At the r2SCAN level, ordered Mg0.5Cd0.5O (#141) shows a G-modulus of 76 GPa and a tensile modulus of 196 GPa.